First-principles data

## chalcocyanite (copper sulfate), neutral native copper interstitial, 48-atom cell
PBEsol results
remark: not the ground state
density of states within about 0.4 eV of the Fermi level: 0.272 states/eV per atom
spin polarisation near the Fermi level: -70.91 %
net spin moment of the cell: 6.999 μB
largest spin moment on one atom: 0.588 μB

## Y8RuCu2 intermetallic (C2/m)
r²SCAN+D3(BJ)-ATM results
density of states within about 0.4 eV of the Fermi level: 0.768 states/eV per atom

## PtPdCu6 intermetallic (P4/mmm), zinc on the palladium site, 1 in 4
r2SCAN results
density of states within about 0.4 eV of the Fermi level: 0.322 states/eV per atom

## calcium platinum palladium germanide (Ca2Pt3PdGe4) (C222)
rev-vdW-DF2 results
density of states within about 0.4 eV of the Fermi level: 0.475 states/eV per atom

## NbWCo4 intermetallic (P-3m1), palladium on the cobalt site (site 1 of 3), 1 in 24
r2SCAN results
density of states within about 0.4 eV of the Fermi level: 1.387 states/eV per atom

## magnesium yttrium platinum phosphide (MgYPt2P2) (P6_3/mmc)
HSE06 results
density of states within about 0.4 eV of the Fermi level: 0.287 states/eV per atom

## filled skutterudite SrRu4Sb12, germanium on the antimony site, 1 in 24
r2SCAN results
density of states within about 0.4 eV of the Fermi level: 0.523 states/eV per atom

## hafnium zirconium carbide (Hf4ZrC4) (I4/m), nitrogen on the carbon site, 1 in 16
HSE06 results
density of states within about 0.4 eV of the Fermi level: 0.234 states/eV per atom